Computed values

r2SCAN run on NiZr(BO₃)₂ in R-3 finished: largest atomic moment = 1.69 μB, magnetisation = 0.00 T, lead of parallel spins over the best other order = -2 meV per magnetic atom
strained cells' levels (r²SCAN, without spin-orbit coupling) run on Ag₂MgSiTe₄ in I-42m, temperature: 600, bands: hse06, carriers: electrons, doping: 19 finished: electrons' deformation potential = 4.1 eV
r2SCAN run on Cu2ZnTiTe4 in P-42m finished: density = 5.71 g/cm³, energy above competing phases = -6 meV/atom, cohesive energy = 3.39 eV/atom
r²SCAN+rVV10 run on Rb₂Te₂ in Pbam finished: shear modulus = 11 GPa, Young's modulus = 27 GPa
r2SCAN run on NaCuSb₂ in Pna2₁, temperature: 300 finished: lattice thermal conductivity in its best direction at 300 K by the Boltzmann equation in r2SCAN = 1.21 W/(m K), mean lattice thermal conductivity with one isotope of each element at 300 K by the Boltzmann equation in r2SCAN = 1.02 W/(m K), share of the heat-carrying phonons' scattering that is by four-phonon collisions at 300 K by the Boltzmann equation in r2SCAN = 6.8 %, free path beyond which half of the heat is carried at 300 K by the Boltzmann equation in r2SCAN = 19.8 nm, lattice thermal conductivity along a at 300 K by the Boltzmann equation in r2SCAN = 0.79 W/(m K), lattice thermal conductivity along b at 300 K by the Boltzmann equation in r2SCAN = 1.05 W/(m K)
r2SCAN run on Ni₅Si₃ in Amm2, (120)-oriented surface, nonmagnetic calculation finished: work function = 4.8 eV
r2SCAN run on FeHfTe in F-43m, (331)-oriented surface, nonmagnetic calculation (remark: may be polar) finished: surface energy = 1.7 J/m²
r2SCAN run on Ni₂B in I4/mcm finished: mean linear thermal expansion at 300 K in the full quasi-harmonic approximation by r2SCAN = 10.9 10⁻⁶/K, share of the positive part of the expansion at 300 K that modes with a negative Grüneisen parameter cancel, by r2SCAN = 0.00 %
r2SCAN run on Ba₂MoO₅ in I4cm finished: bulk modulus = 46 GPa
r²SCAN+rVV10 run on LaCuSbO in P4/nmm, (101)-oriented surface finished: surface energy = 0.9 J/m²
AMSET (on r²SCAN's bands) run on W₂P₄TeSe₃ in Pm, wavelength: 630, thickness: 500, diameter: 5, bias: 0, gap: HSE06, bands: semilocal finished: mobility of electrons in the photodiode = 306.0 cm²/(V s), mobility of holes in the photodiode = 151.5 cm²/(V s)
r²SCAN's bands fitted to HSE06's (with spin-orbit coupling) run on Ag₃Ge₅P₆ in I-43m, temperature: 900, bands: hse06, carriers: holes, doping: 19 finished: band gap of the bands used, in HSE06 with spin-orbit coupling = 0.90 eV
r2SCAN run on Zn₃MoO₆ in R3 finished: volume = 11 Å³ per atom
Boltzmann equation in PET-MAD, on a structure that the potential relaxed and DFT didn't, with Mg's mass set to 112.4 run on MgGa2O4 in R3m, temperature: 300, mass of: Mg, mass: 112.4 finished: mean lattice thermal conductivity at 300 K by the Boltzmann equation in a learned potential, with one element's mass changed = 14.76 W/(m K), mean lattice thermal conductivity with one isotope of each element at 300 K by the Boltzmann equation in a learned potential, with one element's mass changed = 15.36 W/(m K), mean width of the phonons, as a share of their frequency, at 300 K by the Boltzmann equation in a learned potential, with one element's mass changed = 1.50 %, share of the lattice thermal conductivity that is tunnelling between modes at 300 K by the Boltzmann equation in a learned potential, with one element's mass changed = 4.00 %, share of the heat-carrying phonons' scattering that is by four-phonon collisions at 300 K by the Boltzmann equation in a learned potential, with one element's mass changed = 4.0 %, free path beyond which half of the heat is carried at 300 K by the Boltzmann equation in a learned potential, with one element's mass changed = 119.5 nm
r2SCAN run on Co2Sn3Te3 in R-3 finished: magnetic moment = 0.0 μB per atom
r²SCAN+rVV10 run on Bi₂HfO₄S in P4/mmm finished: formation energy = -2.1 eV per atom